- unsupported 6-cation-layer (010) slab cleaved from ferroelectric o-Hf<sub>0.5</sub>Zr<sub>0.5</sub>O<sub>2</sub> (Pca21), pristine surfaces, applied biaxial strain +1.5%, c-axis polarization, Hf and Zr occupying alternate cation planes: one-shot HSE06 on r²SCAN+rVV10 orbitals and geometries (remark: this method missed its lab check; it may have no barrier to the lower form; only metastable; the k-mesh can miss a band edge) ionization energy from the bulk VBM averaged over both surfaces 8.58 eV
- freestanding HfO<sub>2</sub> membrane with (112) faces and 8 cation layers, derived from the tetragonal P42/nmc polymorph, indexing cell 3.6 × 3.6 × 5.2 Å, biaxial strain: -1.5%, adsorbates: none: HSE06 on r²SCAN+rVV10 geometries (remark: not checked against measurements; it may have no barrier to the lower form; only metastable; the k-mesh can miss a band edge) two-surface average ionization energy (IE) 6.90 eV, mean electron affinity of the two faces 1.85 eV, computed bandgap (counting any surface states) 5.05 eV
- M-phase (P21/c) ZrO<sub>2</sub> (101) film with 5 layers of metal ions and vacuum on both sides, before adsorption: r²SCAN+rVV10 (remark: not checked against measurements; the k-mesh can miss a band edge) two-surface average ionization energy (IE) 6.61 eV, mean electron affinity of the two faces 2.17 eV, computed bandgap (counting any surface states) 4.43 eV